Simulation summary

Within r2SCAN, SrCuSb (P63/mmc, no. 194) is found to have a volume per atom of 26.2 Å^3/atom.